Computed values

We ran r2SCAN+rVV10 on the etch step (*Ge)2(*GeBr)GeBr + HCl(g) → (*Ge)2GeBrCl + *GeHBr (HCl breaking the Ge-Ge dimer bond) on Ge(100)-2×1 with the dangling bond of every dimer atom saturated by one Br (computational cell spanning 1.28 nm² in the surface plane) and found that its newly formed Ge–Cl bond distance in the product state is 2.16 Å and its newly formed Ge–H bond distance in the product state is 1.56 Å.